{"formula": "Ag diffusion along the Cu(111)/Ru(0001) coincidence interface", "case": "matched at 13:12 surface cells, rotated by 16.1°, Ru strained by -2.7% and -2.7%", "xc": "RPBE", "remark": "the same calculation in r2SCAN missed its lab check; an idealized interface", "segregation energy from its most stable site in bulk Cu (negative if bound) [eV]": -0.09}
{"formula": "IGZO", "sg": "#10", "case": "F–F defect pair (F_i–F_i), with its cations ordered, net spin 0 μB at charge 0 and 1 μB at charge -1, in a metastable form at charge 0", "xc": "DD-r²SCAN", "remark": "a lower electronic state was found; it has rearranged away from the named sites; one charge is never the lowest (negative U); one vibration describes it poorly; from an extrapolated curve; such values missed their lab check", "Huang Rhys factor (charge -1, from the geometry of charge 0)": 130}
{"formula": "zircon (ZrSiO4)", "case": "Mg interstitial (Mg_i)", "xc": "r²SCAN", "distance from the Mg atom to its nearest neighbour, O (charge +2) [Å]": 1.91, "distance from the Mg atom to its nearest neighbour, O (charge +1) [Å]": 1.93, "distance from the Mg atom to its nearest neighbour, O (charge 0) [Å]": 1.86}
{"formula": "zinc-blende GaAs", "sg": "F-43m", "case": "B on Ga's site next to a vacancy of As, charge 0, spin 1/2, about Cs symmetry, nucleus: Ga with 4 As at 2.44 to 2.49 Å, 3.9 Å from the atom with the most spin, mean of 2 alike", "xc": "HSE", "remark": "this charge is never the stable one; the isotropic part lacks core polarization", "principal ⁶⁹Ga hyperfine value (smallest in size) [MHz]": 55.8, "principal ⁶⁹Ga hyperfine value (middle in size) [MHz]": 56.5, "principal ⁶⁹Ga hyperfine value (largest in size) [MHz]": 60.5}
{"formula": "ordered Hf0.5Zr0.5O2", "sg": "#7", "case": "F–Mg defect pair (F_O–Mg_Hf), polar orthorhombic phase, Hf and Zr in alternate (001) planes, charge 0, spin 1/2, on the O site with 1 Hf and 2 Zr at a mean 2.11 Å, about C1 symmetry, nucleus: Zr with 7 O at 2.01 to 2.27 Å, 2.27 Å from the atom with the most spin", "xc": "r²SCAN on HSE06 geometries", "remark": "this charge is never the stable one; the isotropic part lacks core polarization; in a test radical the isotropic part was over 25% off the all-electron value", "axial ⁹¹Zr hyperfine coupling b (A∥ = a + 2b) [MHz]": 0.30}
{"formula": "elementary step N2O* + * → N2* + O* on Pt(111)", "xc": "optB88-vdW//rev-vdW-DF2", "remark": "the same calculation in rev-vdW-DF2 missed its lab check", "activation barrier from the adsorbed reactant [eV]": 0.39, "energy of the transition state relative to the gas-phase reactant [eV]": 0.17}
{"formula": "titanium nitride", "sg": "#225", "case": "open step (edge ∥ [11-2]) on the (111) surface (Ti termination), unreconstructed, one layer high, from the vicinal (153) surface with terraces 4.5 Å wide, second lowest-energy edge termination in PBEsol at midway chemical potentials, whose least coordinated atom is Ti with 2 neighbours, stoichiometric", "xc": "r²SCAN+rVV10 on rescaled PBEsol geometries", "remark": "run without spin, though a magnetic state lies lower; such dipoles came out smaller than the few measured ones", "step dipole moment per period (positive if it lowers the work function) [D]": 0.999}
{"formula": "Ru(CO)4 adsorbed on Al-terminated RuAl(100) precovered with 7.4 CO per nm²", "case": "1.07 nm² cell", "xc": "r²SCAN+rVV10//rev-vdW-DF2", "remark": "the same calculation in rev-vdW-DF2 missed its lab check on clean surfaces; an adsorbed state may be short-lived; it may split as it lands", "change in adsorption energy from the clean surface (positive if weaker) [eV]": 0.41}